Computed values

* the aqueous cleavage of the Al-As bond of Al(OH)2(H2O)-AsH2 (a cluster model of AlAs) by HCl, 3 further explicit waters, etchant at 1 mol/L, its parts already together, direct path with no adduct: PBE0-D3(BJ)/SMD//B3LYP-D4 (remark: this method missed its lab check; the change with temperature is unreliable; the metal has fewer neighbors than in many solids, so may react far more easily than its film; the metal may hold too few waters; ωB97M-V's barriers on metals are below measured ones) base-10 logarithm of the per-bond Eyring rate in s⁻¹ at 80 °C and a pre-associated etchant concentration of 1 mol L⁻¹ 6.1
* Y,H-codoped monoclinic ZrO$_{2}$ (P21/c) with Y on 6.25% of cation sites and H on 3.12% of anion sites, no applied stress, one SQS realization with cell contents Zr$_{30}$Y$_{2}$O$_{62}$H$_{2}$: PBEsol (remark: not checked against measurements) pseudocubic short-axis length 5.150 Å, intermediate pseudocubic lattice parameter 5.208 Å, longest pseudocubic axis 5.317 Å
* wurtzite zinc(II) oxide, carbon incorporated on the oxygen sublattice, charge state +4, off-site C (interstitial–vacancy-like), free-carrier scattering neglected, defect concentration 1×10²⁰ cm⁻³, directionally averaged: r2SCAN + T-matrix and Boltzmann transport (remark: this method missed its lab check on dopants that give free carriers; the defect's scattering is probably a little low; rough, as an atom is too loosely held to be harmonic) loss of lattice thermal conductivity (LTC) at 300 K 72 %, increase in inverse thermal conductivity at 300 K 53 m K/kW
* (111) surface of TiN with a full NH overlayer where the next nitrogen layer would lie, surface Ti atom (bonded to 6 N, and to N of the adsorbate; 0.8 Å below the adsorbate-free surface's top heavy atom) beside adsorbed atomic N, surface coverage 1.08 nm⁻²: PBEsol ΔSCF on r2SCAN+rVV10 geometries (remark: its lab check passed, but had no case like this; an idealized termination; its calibration, in a metal, may not carry over; a bond of the surface opens) binding energy of the Ti 2p3/2 photoemission line (zero at the Fermi level, calibrated using one measured line) 454.87 eV
* the aqueous oxidation of the Si-Si bond of Si(SiH3)F2-SiH3 (a cluster model of silicon) by H2O2, 2 further explicit waters, etchant at 1 mol/L, multistep oxidation: r2SCAN-D4/SMD//B3LYP-D4 (remark: this method missed its lab check; the change with temperature is unreliable) log10 of the pseudo-first-order Eyring rate constant per bond in s⁻¹ at 80 °C and 1 mol/L etchant 5.3
* β-Si3N4(0001) with 6.0 NH2 and 6.0 NH per nm², reaction N-Ta(NH2)(NMe2)3* + NH3 → N-Ta(NH2)2(NMe2)2* + HNMe2 (co-reactant's ligand exchange; following N-H* + Ta(NMe2)5 → N-Ta(NMe2)4* + HNMe2 and then N-Ta(NMe2)4* + NH3 → N-Ta(NH2)(NMe2)3* + HNMe2; the grafted Ta is bonded to one NH of the surface), 1.50 nm² cell: transition-state theory on RPBE//r2SCAN+rVV10 (remark: r2SCAN+rVV10 missed its lab check on barriers) log10 reaction rate (s⁻¹ per free site, from the gas, 1 Torr, 100 °C) -13.6, log10 reaction rate (s⁻¹ per free site, from the gas, 1 Torr, 200 °C) -10.4, log10 reaction rate (s⁻¹ per free site, from the gas, 1 Torr, 300 °C) -8.2, log10 reaction rate (s⁻¹ per free site, from the gas, 1 Torr, 400 °C) -6.7
* amorphous ternary oxide containing gallium and zinc in a mole ratio of 1 to 1, O atom (bonded to 1 Ga and 3 Zn; to 4 Zn without the defect; 2.68 Å from the defect) at an O vacancy with one H 2.2 Å away (charge -1; as H on metal; the missing O was bonded to 1 Ga and 3 Zn; the metals nearest to the vacant site are Ga at 1.5 Å, Zn at 1.7 Å, Zn at 1.8 Å, Zn at 2.0 Å and Ga at 3.3 Å): r2SCAN (remark: such values missed their lab check; a learned potential made the glass; metals trap two of the electrons) ¹⁷O NMR quadrupolar coupling parameter C_Q 1.69 MHz, EFG tensor asymmetry 0.08
* B-niobia, nickel incorporated on the niobium sublattice: DD-RSH-CAM (remark: this charge state isn't settled) r$_{min}$(Ni–O), charge state q = -2 1.95 Å, Δr(Ni) from the lattice site, q = -2 0.17 Å, r$_{min}$(Ni–O), charge state q = -3 1.98 Å, Δr(Ni) from the lattice site, q = -3 0.16 Å, r$_{min}$(Ni–O), charge state q = -5 1.99 Å, Δr(Ni) from the lattice site, q = -5 0.18 Å
* MoI4 adsorbed on Si-terminated Mo3Si(110) precovered with 8.9 Si per nm², 1.35 nm² cell: rev-vdW-DF2 (remark: this method missed its lab check on clean surfaces; it may split as it lands) shift in adsorption energy vs. the clean surface (positive if weaker) 1.19 eV
* SiH$_{3}$Cl* → SiH$_{3}$* + Cl* step on Ni-terminated δ-Ni$_{2}$Si(100), indexed with b < a < c, at an Si precoverage of 13.4 nm⁻², A = 1.05 nm²: harmonic transition-state theory on optB88-vdW//rev-vdW-DF2 (remark: the same calculation in rev-vdW-DF2 missed its lab check on clean surfaces' barriers) decadic logarithm of the forward rate coefficient in s⁻¹ at 200 °C 5.7, decadic logarithm of the forward rate coefficient in s⁻¹ at 300 °C 6.7, decadic logarithm of the forward rate coefficient in s⁻¹ at 400 °C 7.5, log10 of the reaction probability per gas-surface collision at 300 °C -4.4
* hydroxylated In$_{2}$O$_{3}$(111) (bixbyite) with 3.4 μ-OH per nm², reaction O-H* + ZrCl4 → O-ZrCl3* + HCl (first ligand exchange), simulation cell of area 1.78 nm²: HSE06-D3(BJ)//r2SCAN+rVV10 (remark: not checked against measurements) energy of the separated products relative to the separated reactants -1.14 eV, energy of reaction ΔE$_{r}$ at the most favourable site studied (reactants and products both separated) -1.48 eV
* Ru(0001) with one hcp-bound O atom per four top-layer Ru atoms (2×2 periodicity), surface Ru atom (bonded to 9 Ru, and to Br and Ti of the adsorbate; 1.2 Å below the adsorbate-free surface's top heavy atom; one of 2 alike) beside reacted TiBr4 (split into Br3Ti (on O and Ru) and Br (on Ru)), surface coverage 0.99 nm⁻²: r2SCAN ΔSCF on r2SCAN+rVV10 geometries (remark: its lab check passed, but had no case like this; other products may be lower) binding energy of the Ru 3d5/2 photoemission line (zero at the Fermi level, calibrated using one measured line) 279.69 eV, Ru 3d5/2 core-level shift with respect to the substrate line -0.31 eV, initial-state Ru 3d5/2 chemical shift referenced to the substrate signal -0.26 eV, final-state contribution to the Ru 3d5/2 core-level shift relative to the substrate peak -0.05 eV
* zinc-blende gallium(III) phosphide (F$\bar{4}$3m, no. 216), defect pair of cadmium incorporated on the gallium sublattice and interstitial hydrogen, ground-state configuration in each charge state: DD-r2SCAN (remark: the pair may not be bound; not checked against measurements) charge-state transition level (0/2−) referenced to the VBM 1.96 eV, linear pressure coefficient of ε(0/-2) − E$_{VBM}$ -16 meV/GPa, rate of change with pressure of E$_{C}$ − E$_{T}$ for the (0/-2) level -2 meV/GPa
* cubic boron arsenide (F$\bar{4}$3m, no. 216), mode I cleavage on (110), both surfaces B–As terminated, initial interplanar distance 1.69 Å at the cleavage plane: r2SCAN decohesion energy without relaxation at a separation of 1.4 Å beyond the equilibrium interplanar spacing 3.915 J m⁻², decohesion energy without relaxation at a separation of 1.9 Å beyond the equilibrium interplanar spacing 4.551 J m⁻², decohesion energy without relaxation at a separation of 2.6 Å beyond the equilibrium interplanar spacing 4.855 J m⁻², decohesion energy without relaxation at a separation of 3.6 Å beyond the equilibrium interplanar spacing 4.955 J m⁻², ideal work of separation (rigid, fully separated) 4.971 J m⁻²
* amorphous In-Ga-Zn-O (In:Ga:Zn = 1:1:4), Zn atom (bonded to 4 O; 3.87 Å from the defect) at an O vacancy holding one H (charge -1; as H on metal; the missing O was bonded to 1 In and 3 Zn; nearest metals Zn at 1.7 Å, Zn at 1.9 Å, Zn at 2.0 Å, In at 2.4 Å and Zn at 3.6 Å): LAK on r2SCAN geometries (remark: such values missed their lab check; a learned potential made the glass; it may ionize in a larger cell; metals trap two of the electrons, and in HSE06 such forms are almost never as stable as charge +1; includes a lasting rearrangement of the glass) ⁶⁷Zn quadrupole coupling C_Q (eQV_zz/h) -25.1 MHz
* zinc-blende gallium antimonide, vanadium incorporated on the gallium sublattice: r2SCAN+rVV10 r$_{min}$(V–Sb), charge state q = 0 2.66 Å, Δr(V) from the lattice site, q = 0 0.14 Å, r$_{min}$(V–Sb), charge state q = -1 2.65 Å, Δr(V) from the lattice site, q = -1 0.09 Å
* SrTiO$_{3}$ (perovskite, 8 f.u. cell, 1 Ca in place of Sr, 1 Hf in place of Ti), stress-free P1 structure, one SQS configuration: r2SCAN+rVV10 (remark: not checked against measurements) O contribution to the valence band maximum 0.98, CBM Ti fraction 0.92, CBM O fraction 0.05
* As dangling bond backed by two Ga and one As, near the Al$_{2}$O$_{3}$/As-terminated GaAs(001) interface, 1.6 Å into the GaAs from interface 2, the lower As-terminated (001) face of GaAs against Al2O3, total charge 0, reaction: As-H + H2O → As-OH + H2: r2SCAN (remark: one path at one site in one model; a route with other bond changes is lower; an end point may not be fully relaxed; more than one step, with one saddle converged; a lower spin state wasn't relaxed; not checked against measurements) backward barrier 1.98 eV
* amorphous Ga2O3, Ga atom (with a share of the trapped electrons; neighbours O at 1.87, 1.96 and 1.98 Å; nearest metal Ga at 2.68 Å; 1.61 Å from the defect) at an O vacancy (charge 0; the missing O was bonded to 3 Ga; nearest metals Ga at 1.6 Å, Ga at 1.8 Å, Ga at 2.1 Å, Ga at 3.1 Å and Ga at 3.3 Å): LAK on r2SCAN geometries (remark: such values missed their lab check; a learned potential made the glass) ⁷¹Ga C_Q -21.7 MHz, EFG tensor asymmetry 0.56
* the reaction MoF5* → MoF4* + F* on Mo(110) precovered with 3.6 C2H5 per nm², 1.12 nm² cell: rev-vdW-DF2 (remark: this method missed its lab check on clean surfaces' barriers) transition-state energy relative to the gas-phase reactant -3.90 eV
* amorphous ternary oxide containing gallium and zinc in a mole ratio of 1 to 5, Zn atom (with a share of the trapped electrons; neighbours O at 1.94 and 2.19 Å; nearest metal Zn at 2.51 Å; 3.98 Å from the defect) at interstitial H (charge -1; as a hydroxyl; nearest metals Zn at 2.3 Å, Zn at 2.5 Å, Zn at 2.8 Å, Zn at 3.0 Å and Zn at 3.4 Å): r2SCAN (remark: a learned potential made the glass; metals trap two of the electrons, and in HSE06 such forms are almost never as stable as charge +1; includes a lasting rearrangement of the glass) additional s electron count in the atom's sphere compared with its defect-free value 0.16
* hydroxylated (0001) surface of α-Al$_{2}$O$_{3}$ with a bridging OH density of 15.3 nm⁻², reaction O-H* + Fe(iPr-amd)2 → O-Fe(iPr-amd)* + HiPr-amd (first ligand exchange; iPr-amd = N,N'-diisopropylacetamidinato), surface supercell of 1.37 nm²: r2SCAN+rVV10 ΔE$_{ZPE}$ of adsorption, prior to reaction -0.01 eV, change in the reaction energy on including ZPE, for separated reactants going to separated products 0.02 eV
* hexagonal MoTe$_{2}$ (2H, P63/mmc) with 12.5% Re occupancy of the Mo site (1.6×10²¹ Re atoms/cm³), no SOC, bulk layered, periodic neutral dopants at the undoped r2SCAN+rVV10 lattice constants, mm2 site: TASK on r2SCAN+rVV10 geometries (remark: not checked against measurements; another form is close in energy, and other methods may prefer it; the conduction band edge is ill-defined) spin-down (minority) shift on doping of the lowest branch of the split conduction band edge -0.196 eV, spectral weight of the lowest minority-spin CBM-derived level 23 %, doping-induced energy shift of the second-lowest CBM sublevel, minority spin 0.004 eV, minority-spin spectral weight carried by the second-lowest level arising from the splitting of the conduction band minimum (CBM) 63 %
* outward diffusion of O at the Si-terminated ZrSi2(021) surface, axes c < a < b, the most weakly bound atom of an adsorbed layer of 9.8 O atoms/nm² (6 per cell), with the others left on the surface, from its most stable site up to 2.58 Å deep to that on the surface: RPBE + harmonic transition-state theory on rescaled rev-vdW-DF2 geometries and vibrations (remark: not checked against measurements; metastable, as a structure with a displaced host atom lies lower; magnetic, but relaxed without spin) lg(k/s⁻¹) at 200 °C 10.1, lg(k/s⁻¹) at 300 °C 10.6, lg(k/s⁻¹) at 400 °C 11.0